| formula | space group | system | functional | remark | result |
|---|---|---|---|---|---|
| Ga8Te3Se3S2 | Pm | - | SevenNet-l3i5+D3(BJ) (machine-learned potential) | - | bulk elastic modulus 25 GPa |
| WMoIrPt | Pmm2, #25 | - | SevenNet-0 (machine-learned potential) | without LO-TO splitting | ω_max(Γ) 158 cm⁻¹ |
| Ag2Ni3Sn2 | C2/m, #12 | uniaxial strain ε = -0.75% along [010] | PET-OMat-S (machine-learned potential) | - | atomic volume 17.5 Å3/atom |
| MgZn7S8 | P3m1 | +2% biaxial strain in the (0001) plane | MACE-MPA-0 (machine-learned potential) | - | atomic volume 21.2 Å3/atom |
| B1 GdN | - | under biaxial strain of +1% in the (110) plane | PBE | without LO-TO splitting | ω_max(Γ) 130 cm⁻¹ |
| SnSiO4 | C2 | at 4 GPa | LDA | doubtful | orientationally averaged effective hole mass (harmonic average) 6.383 m0 |
| CuGaS2 | R-3m, #166 | - | r2SCAN | - | enthalpy of formation -0.44 eV per atom |
| GaSb2PAs2 | I-4m2 | on the lattice of GaAl2PAs2 | PBE | - | average nearest-neighbor distance 2.387 Å; average Sb-site bond length (4 nearest neighbors) 2.527 Å |